Calculated properties

AM05 predicts that LaPt2ZnAg in F222 (remark: doubtful: it includes the strain energy of another functional's geometry) has an excess enthalpy over a mechanical mixture of I4/mmm LaPt2Zn2 and I4/mmm LaPt2Ag2 of 23.35 meV atom⁻¹.